Computed values

HSE06@PBE predicts that a (100) slab of tetragonal Al2InPAs2 (space group #119) (4.1 Å film) has an EA of 3.45 eV.
DFT-LDA predicts that a (11-20) slab of rhombohedral AlInN2 (space group #160) (9.9 Å film) has an EA of 4.43 eV.
DFT (PBE) gives the (100) surface of CsPbBr3 (space group I4/mcm) (8.3 Å film) an EA of 3.49 eV.
DFT (PBEsol) gives a (11-20) slab of w-InN (5.4 Å film) an EA of 4.90 eV. As measured, InN (P63mc) has an electron affinity of 5.7 eV.
DFT (PBE) predicts that a (10-10) slab of hexagonal ZnTe (space group #181) (6.2 Å film) has an EA of 3.65 eV. When ZnTe (cubic, F-43m) is measured, the electron affinity is 3.5 eV.
DFT (PBE) gives a slab cut parallel to the (11-20) plane of AlGaN2 (about 8 Å thick, with B for the outermost Ga) an EA of 3.06 eV.
MS2 predicts that a (110) slab of coloradoite (HgTe) (9.2 Å film) has an EA of 4.23 eV. As measured, HgTe (F-43m) has an electron affinity of 5.5 eV.
r2SCAN meta-GGA gives a (10-10) slab of 6H-ZnS (10.9 Å film) an EA of 3.88 eV. When ZnS (cubic, F-43m) is measured, the electron affinity is 3.9 eV (298 K).
vdW-DF-C09 gives the (110) surface of MgZnO2 (space group P4/mmm) (8.6 Å film) an EA of 3.15 eV.
DFT (PBE) predicts that a sheet of PbSnSeS (remark: doubtful) has an EA of 2.93 eV.
r2SCAN+D3(BJ) gives a two-dimensional structure of monoclinic MoWS4 (space group #8) (1 layer) an EA of 4.17 eV.
DFT (PBE) gives a (11-20) slab of trigonal CdMgSe2 (space group #156) (6.5 Å film) an EA of 3.82 eV.
HSE06@PBE gives a (11-20) slab of trigonal In2PAs (space group #156) (6.3 Å film) an EA of 4.02 eV.
r2SCAN+rVV10 gives a two-dimensional structure of tetragonal Pb3SnO4 (space group #107) (1 layer) (remark: doubtful) an EA of 1.60 eV.
DFT-LDA predicts that a (001) slab of B-Ta2O5 (13.4 Å film) has an EA of 5.96 eV. Measurements on Ta2O5 (phase not stated) find an electron affinity of 3.3 eV.
DFT (PBE) gives a (11-20) slab of trigonal Si3Ge2Sn (space group #156) (6.0 Å film, hydrogen-capped) an EA of 3.24 eV.